orthorhombic HfZr5N3 [Cmmm]; DFT (r2SCAN); D(E_F) with spin-orbit interaction 0.42 per eV per atom; cohesive energy with SOC 6.74 eV per atom